crystal & space group & functional & total magnetic moment per atom [Bohr magnetons per atom] \\
\hline
NaPb2PuO6 & R3 & r2SCAN meta-GGA & 0.10 \\
VCr4Mn5 & P4/mmm, tetragonal & r2SCAN meta-GGA & 0.32 \\
Ca2Fe2Si2N & C2/m, monoclinic & r2SCAN meta-GGA & 0.00 \\
Ti6VS12 & C2/m, monoclinic & r2SCAN meta-GGA & 0.00 \\
CsNpF6 & R-3, rhombohedral & r2SCAN meta-GGA & 0.25 \\
VCrGaN & P-3m1, trigonal & r2SCAN meta-GGA & 0.00 \\
CoNb3Se8 & Pmm2, orthorhombic & r2SCAN+rVV10 & 0.15 \\
SrMn(CO3)2 & R-3, rhombohedral & r2SCAN+U & 0.00 \\
Ag4OF & P2/m & r2SCAN meta-GGA & 0.03 \\
Y3Zr3RuBi2 & P-62m & r2SCAN+rVV10 & 0.32 \\
Ba6Cu11F34 & P-1, triclinic & r2SCAN+U & 0.00 \\
Cu2Cl3 & Cc, monoclinic & r2SCAN meta-GGA & 0.20 \\
La8CoIrPt2 & P2/m, monoclinic & r2SCAN meta-GGA & 0.00 \\
Ba2MnAlTe5 & Cmc21 & r2SCAN+rVV10 & 0.44 \\
Sr2UPuN4 & P2/m, monoclinic & r2SCAN meta-GGA & 0.75 \\
Gd2SiO4Te & Pbcm, orthorhombic & r2SCAN meta-GGA & 0.00 \\
YbFeO4 & I41/amd & r2SCAN+U & 0.33 \\
La2AgSn & P21/m, monoclinic & r2SCAN meta-GGA & 0.24 \\
Ba3InGa & C2/m, monoclinic & r2SCAN meta-GGA & 0.03 \\
Ba2Mn(AsO4)2 & P21/c, monoclinic & r2SCAN+U & 0.00 \\
AgICl5 & P-1, triclinic & r2SCAN+rVV10 & 0.00 \\
Ba2NpPuO6 & C2/m, monoclinic & r2SCAN+U & 0.00 \\
Sc2Sb & P4/nmm, tetragonal & r2SCAN meta-GGA & 0.14 \\
CoIr & Pmmn & r2SCAN meta-GGA & 1.12 \\